We ran r2SCAN with HSE06 band edges on a substitutional nitrogen impurity at the selenium site in Al2Se3 in Cc (site 4a: 0.36 0.41 0.12) (remark: further charges may be stable) and found that its spectral width of the emission at room temperature (e⁻ capture, initial q = 0) is 0.41 eV.